DFT results

According to B3LYP-D4/C-PCM with no outer waters, aqueous [WO2(C2H3O2)(OH)2(H2O)]⁻ (distorted octahedral, singlet, ligand bound by 1 carboxyl O; ligand, in any protonation state: acetate) has a bond length from W to the ligand's carboxyl O of 2.221 Å, a bond length from W to oxo of 1.745 Å, a shortest bond length from W to hydroxide of 1.953 Å, a longest bond length from W to hydroxide of 1.960 Å and a bond length from W to water of 2.355 Å.